DFT results

LiO (lithium peroxide) (space group No. 187) (applied [0001]–[11-20] shear of +3%) was studied in HSE06+BSE, where its binding energy of the lowest zero-momentum exciton equals 2.578 eV. ordered Sn0.25Si0.25Ge0.5 (space group No. 156) (under 3 GPa) was studied in v2-sregTM, where its DOS within ~0.2 eV of E_F equals 0.082 states/eV per atom. Within optB88-vdW, GeSb2S2Te2 (space group No. 160) (remark: without LO-TO splitting) is found to have an ω_max(Γ) of 237 cm⁻¹. Within r2SCAN+D3(BJ), Ra2AsI (space group No. 166) (remark: without LO-TO splitting) is found to have an ω_max(Γ) of 132 cm⁻¹.